DFT results

Q: What does r²SCAN give for cubic CaZrF6?
A: The volume per atom is 19 Å³ per atom.

Task: estimate the r²SCAN result for ErRh2B2C (No. 139).
Answer: volume per atom 12 Å³ per atom

Q: What does r²SCAN give for Sc2Mg2Rh (No. 139)?
A: The volume per atom is 21 Å³ per atom.

Q: What does HSE give for antiperovskite Mg3AsN (Pm-3m)?
A: The volume per atom is 15 Å³ per atom.

Q: What does r²SCAN give for HfTiN (Pmn21)?
A: The volume per atom is 14 Å³ per atom.

Task: estimate the r²SCAN+rVV10 result for Pd5HgZn2 (No. 139).
Answer: volume per atom 15 Å³ per atom

Q: What does r²SCAN+rVV10 give for Na13Cd3 (Amm2)?
A: The volume per atom is 31 Å³ per atom.

Task: estimate the r²SCAN result for GdCo3Si2 (No. 74).
Answer: volume per atom 13 Å³ per atom

Q: What does r²SCAN give for Mg7Al22O40 (No. 8)?
A: The volume per atom is 9 Å³ per atom.

Q: What does rVV10 give for Sb8Se3 (No. 166)?
A: The volume per atom is 31 Å³ per atom.

Task: estimate the r²SCAN result for TmRu2Ge2 (No. 139).
Answer: volume per atom 17 Å³ per atom

Task: estimate the r²SCAN+rVV10 result for Ag2CdGeSeS3 (No. 8).
Answer: volume per atom 23 Å³ per atom